the transition state of the gas-phase addition Mo((CH3)3CN)2(N(CH3)2)2 + BH3 → MoH(BH2NC(CH3)3)((CH3)3CN)(N(CH3)2)2 (singlet path, step 2 of 2) was studied in ωB97X-D3(BJ), where its scissile B–H bond distance equals 2.02 angstrom, its Mayer bond order (MBO) of the B–H bond cleaved during the reaction equals 0.14, its molybdenum–hydrogen distance for the bond that the reaction forms equals 1.73 angstrom, its Mayer bond order (MBO) of the Mo–H bond created during the reaction equals 0.78, its boron–nitrogen distance for the bond that the reaction forms equals 1.41 angstrom and its Mayer bond order (MBO) of the B–N bond created during the reaction equals 1.21.